W (space group Im-3m), averaged over orientations, single crystal with fully diffuse surfaces / PBEsol + a Boltzmann size-effect model / resistivity at 295 K for a film thickness of 5 nm 12.5 μΩ cm / resistivity at 295 K for a film thickness of 10 nm 8.93 μΩ cm / resistivity at 295 K for a film thickness of 20 nm 6.98 μΩ cm / resistivity at 295 K for a film thickness of 50 nm 5.77 μΩ cm
α-Al2O3 (space group R-3c), Cr on Al's site, net spin 3 μB at charge 0 and 4 μB at charge -1 / HISS (remark: the carrier changes its orbital on the way; from an extrapolated curve; such barriers missed their lab check, and real ones can be far lower) / classical electron-capture energy barrier from the crossing of the configuration-coordinate curves, initial charge 0 0.27 eV
hexagonal Ru (space group P6$_3$/mmc), C atoms randomly occupying interstitial sites, 6.2 defects per 100 lattice sites, static lattice, directionally averaged / LDA + Kubo-Greenwood on PBEsol geometries (remark: not checked against measurements) / ρ$_0$ 22.5 μΩ cm / specific residual resistivity of the defects ρ$_0$/c 3.6 μΩ cm per % of sites
amorphous In-Ga-O with In:Ga = 1:1, O atom (bonded to 1 In and 3 Ga; 2.39 Å from the defect) at an O vacancy holding one H (charge +1; as H on metal; the missing O was bonded to 2 In and 2 Ga; nearest metals In at 2.2 Å, Ga at 2.4 Å, Ga at 2.4 Å, In at 2.8 Å and Ga at 3.4 Å) / DFT (r2SCAN) (remark: not checked against measurements; a learned potential made the glass; without the cell's charged background, about 0.2 eV higher per unit of positive charge; with the core hole its sign may differ) / initial-state oxygen 1s core-electron binding energy minus its mean value in the film without defects 0.04 eV / O 1s BE shift (initial state only, same atom, defective minus pristine) -0.05 eV